Computed values

Formula & Symmetry & System & Functional & Remark & Result & experiment \\
\hline
GdBi15Te15Se16S & P1 & - & r²SCAN+rVV10 & the magnetic order is undecided & largest atomic moment 7.01 μB; magnetisation 0.05 T; lead of parallel spins over the best other order 0.0 meV per magnetic atom & - \\
Ag$_{2}$MnSiSe$_{4}$ & Pmn2$_{1}$ & - & r²SCAN+rVV10 & - & energy of formation -0.46 eV/atom & - \\
PrCoSi & P4/nmm & - & DFT (r2SCAN) & - & shear modulus 39 GPa; Young's modulus 97 GPa & - \\
PbSnSeS & Cm & - & vdW-DF3-opt2 & - & energy of formation -0.50 eV/atom & - \\
α-SnS & - & - & rev-vdW-DF2 & - & energy of formation -0.54 eV/atom & formation enthalpy -100 kJ/mol (298 K) \\
Hf$_{2}$CuGe$_{2}$PS(001) slab & P4/nmm & - & the study of adsorption in HSE06+D4 (starting from r²SCAN's structures) & - & adsorption energy of H by HSE06+D4 0.80 eV; adsorption energy of CO by HSE06+D4 -0.62 eV; adsorption energy of H less that of CO by HSE06+D4 1.42 eV & - \\
Sr$_{2}$La$_{2}$Mg$_{2}$TaSbO$_{12}$(010) slab & P1 & - & DFT (r2SCAN) & - & surface energy 1.48 J/m2 & - \\
Sn(CN$_{2}$)$_{2}$ & Pbcn & - & DFT (r2SCAN) & - & density 3.16 g/cm³; cohesive energy 5.23 eV/atom & - \\
KCu3S2 & Fd-3m & - & r²SCAN+rVV10 & - & energy of formation -0.51 eV/atom & - \\
NiV$_{2}$O$_{6}$ & C2/m & metal: Li & r²SCAN+U & - & reduction limit against Li 3.61 V; capacity for Li of the first step of reduction 52 mAh/g & - \\
LiCuP$_{2}$N$_{4}$ & C222$_{1}$ & - & DFT (r2SCAN) & - & bulk modulus 182 GPa & - \\
Li$_{2}$Ca$_{11}$Mg$_{21}$Ga$_{2}$O$_{36}$ & P3m1 & - & PBE0 & - & volume 10.6 Å³/atom & - \\